DFT results

Crystal; Symmetry; Method; Result
SrMg₄AsP₇; No. 1; r2SCAN meta-GGA; volume 20 Å³ per atom
BaZrWO6; P312; DFT (PBEsol); static dielectric constant 18
Ti₂TaNbCu₈; No. 12; vdW-DF-cx; theoretical band gap 0.0 eV
CdSiN₂; No. 122; SOGGA; volume 12 Å³ per atom